DFT results

[LAK on r²SCAN geometries] amorphous InGaZnO_x (In/Ga/Zn molar ratio 3/1/2), Zn atom (bonded to 4 O; 2.95 Å from the defect) at interstitial H (charge -1; as H on metal; nearest metals Zn at 1.6 Å, Zn at 1.8 Å, Zn at 3.0 Å, Zn at 3.6 Å and Ga at 3.7 Å) (remark: such values missed their lab check; a learned potential made the glass; usually not the lowest form at this charge; includes a lasting rearrangement of the glass): ⁶⁷Zn NMR quadrupolar coupling parameter C_Q = -27.2 MHz
[HSE06//r²SCAN+rVV10] β-Si3N4(10-10) (4.5 NH2/nm², 4.5 NH/nm²) after Br substitution of 0.8 NH2/nm², reaction NH2(surface) + HBr(g) → Br(surface) + NH3(g), 1.32 nm² slab cell (remark: not checked against measurements): mean ΔE_rxn from zero up to this coverage = -0.22 eV
[r²SCAN on HSE06 geometries] AlN, Li(Al)-Si(Al) pair, charge 0, spin 1/2, about C1 symmetry, nucleus: N with 4 Al at 1.89 to 1.91 Å, 2.89 Å from the atom with the most spin: ¹⁴N nuclear quadrupole coupling constant = 0.21 MHz, Voronoi spin population of the atom = 0.045 electrons
[rev-vdW-DF2] the reaction Rh(acac)(CO)2* → Rh(acac)(CO)* + CO* on Rh(211) precovered with 4.5 Si per nm², 1.78 nm² cell, acac: acetylacetonate (remark: this method missed its lab check on clean surfaces' barriers): intrinsic activation energy of the surface step, from the adsorbed reactant = 0.76 eV, apparent activation barrier, referenced to the gas-phase reactant = -2.82 eV
[r²SCAN+rVV10] bare m-HfO2(-111) surface, surface Hf atom (bonded to 5 O, and to Cl of the adsorbate; 0.7 Å below the adsorbate-free surface's top heavy atom) beside the adsorbed product of the step SiCl3* → SiCl2* + Cl* (earlier: Si2Cl6 dissociates at its bond to SiCl3; SiCl3 = trichlorosilyl), coverage 0.76 × 10¹⁴ cm⁻² (remark: the product may have lower forms): minimum bond distance r_min(Hf–O) = 1.91 Å, longest Hf–O bond length = 2.33 Å, Hf–Cl(ads) bond length = 2.93 Å
[r²SCAN+rVV10] orthorhombic (Pca2_1) Hf0.5Zr0.5O2(001) ferroelectric capacitor with N-terminated TiN(111) electrodes at zero bias, 8 cation planes thick, ordered alloy, rock-salt TiN strained to fit the film, abrupt single-domain model, polarization counted from cubic fluorite, with 1 O added for each outermost cation at its top interface, polarized toward the top interface (remark: not checked against measurements): mean bulk cation–anion polar displacement along the out-of-plane direction = 0.29 Å
[DFT (LDA)] perovskite BaTiO3 with 1 substitutional Al_Ti and 1 interstitial H in 8 formula units, minimum-energy configuration among those sampled, fully optimized, P1 symmetry, a ≤ b ≤ c in pseudocubic notation (remark: the same calculation in PBEsol on the r2SCAN+rVV10 structure missed its lab check): electronic dielectric constant along a = 6.04, b-axis optical permittivity = 5.95, high-frequency relative permittivity parallel to the c axis = 5.80
[DFT (LDA)] single-layer NbOI2 with the NbOI2 structure, +4% strain along the halide-bridged axis only, chain axis clamped, geometry relaxed from a polar starting point (remark: not checked against measurements; it has no polar well): lattice parameter along the metal-oxygen chain axis = 3.834 Å, repeat distance along the halogen-bridged axis = 7.698 Å, vertical centre-to-centre distance between the highest and lowest atoms = 4.46 Å, metal–metal dimerization (long minus short M–M distance across the halogen bridges) = 1.281 Å, 2D stress along the metal–oxygen chain axis (tensile positive) = 0.09 N/m, in-plane 2D stress along the halogen-bridged direction (positive = tensile) = 2.49 N/m
[r²SCAN+rVV10] polar orthorhombic Hf0.5Zr0.5O2 (space group Pca2_1) with 3.12% of the cations replaced by Mg and 6.25% by Ta, unstressed, disorder represented by a single Zr15Hf14Ta2MgO64 quasirandom cell: density ρ = 8.230 g/cm^3, effective frequency of the polar phonons = 308 cm⁻¹
[DFT-r2SCAN] N vacancy with added H near the Si2N2O/Si(001) interface, 0.2 angstroms inside the silicon from interface 1 (remark: one site in one model; the defect moves or rebonds away from this site; includes a wider rearrangement of the stack; not checked against measurements): energy gain on capture of a free H atom (positive if bound) without change of the charge state 0 = 3.19 eV, binding energy Eb with respect to a free H atom (EF at the Si VBM, Eb > 0 if bound) = 2.85 eV, dissociation energy to release a free H atom with the Fermi level at midgap of Si (positive if bound) = 3.19 eV, energy required to remove H as a free atom with EF at the bottom of the Si conduction band = 2.96 eV
[BEEF-vdW on rev-vdW-DF2 geometries] bare Pt(111) substrate, ordered monolayer of the amine C4H11N (R-NH2 → RNH2*, R = butyl), coverage 5 molecules nm⁻², 1 per surface cell (remark: not checked against measurements): energy of reaction per attached molecule starting from the unfunctionalised substrate and the gas (negative if downhill) = -0.72 eV, work function Φ of the uncoated substrate = 5.92 eV
[harmonic transition-state theory on RPBE//rev-vdW-DF2] the reaction MoH2Cp2* → MoH2(Cp)* + (Cp)* on Mo/N-terminated β-Mo2N(001) (remark: an adsorbate's ring lies on the surface, and has nearly left its metal; it probably has a faster way to split): log10 of the forward rate coefficient in s⁻¹ at 200 °C = 13.0, log10 of the forward rate coefficient in s⁻¹ at 300 °C = 13.1, log10 of the forward rate coefficient in s⁻¹ at 400 °C = 13.1